Calculated properties

Task: estimate the r2SCAN+rVV10 result for MoOCl4 adsorbed on amorphous SiO2 with 4.1 F per nm² (1.45 nm² cell) (remark: one patch of a glass that a learned potential made; the slab has a lower form).
Answer: change in the cell's dipole moment on adsorption (positive if its positive end points outward) 0.02 e Å, zero-point correction to the adsorption energy 0.02 eV and harmonic entropy of adsorption (250 °C, 1 bar) -172 J/(mol K)

Q: What does r2SCAN+rVV10 give for (cyclopentadienyl)tris(dimethylamido)hafnium adsorbed on Mo(110) with a (2×1) overlayer of 0.5 ML O in threefold hollow sites (A = 1.12 nm² per cell) (remark: crowded by its periodic images)?
A: The change in the cell's dipole moment on adsorption (positive if its positive end points outward) is 0.91 e Å, the change in work function on adsorption is -1.47 eV, the zero-point correction to the adsorption energy is 0.19 eV and the harmonic entropy of adsorption (250 °C, 1 bar) is -290 J/(mol K).

Q: What does r2SCAN+rVV10 give for MoCl5 adsorbed on bare Ru(10-10) (0.92 nm² cell) (remark: r2SCAN+rVV10's magnetism here may be an artefact)?
A: The change in the cell's dipole moment on adsorption (positive if its positive end points outward) is -0.50 e Å, the change in work function on adsorption is 1.01 eV, the zero-point correction to the adsorption energy is 0.03 eV and the harmonic entropy of adsorption (250 °C, 1 bar) is -213 J/(mol K).

Q: What does r2SCAN+rVV10 give for H2O adsorbed on a full inhibitor layer of butanethiol (bound by BuSH → C4H9S* + H*; 5.1 per nm²) on bare (001) face of TiSi2 in the C54 structure (Strukturbericht notation) (A = 1.57 nm² per cell) (remark: the slab has a lower form)?
A: The change in the cell's dipole moment on adsorption (positive if its positive end points outward) is -0.17 e Å, the change in work function on adsorption is 0.19 eV, the zero-point correction to the adsorption energy is 0.07 eV and the harmonic entropy of adsorption (250 °C, 1 bar) is -126 J/(mol K).